{"compound": "(10-14) CoCl2 with one additional CoCl2 unit", "system": "reaction Co(C2H5)* + Cl* → CoCl(C2H5)(g) at the added Co atom (originally bonded to 4 Cl), 1.49 nm² cell", "method": "r2SCAN+rVV10", "remark": "not checked against measurements; another spin state is close in energy", "energy cost of releasing the etch product from the surface into the gas phase [eV]": 1.74}